Computed values

crystal & system & functional & remark & interatomic distance from Sb averaged over its first nearest neighbors (1NN) [Å] & displacement Δr of Sb relative to the host lattice site [Å] & average first-nearest-neighbor (1NN) distance at the host site prior to substitution [Å] \\
\hline
Sb-substituted diamond (Fd-3m, Sb/(Sb+C) = 1.56%, Sb content 2.8×10²¹ cm⁻³) & periodic doping, neutral charge state, lattice vectors held at pristine r2SCAN values, -43m symmetry at the dopant & r2SCAN & not checked against measurements & 1.872 & 0.00 & 1.541 \\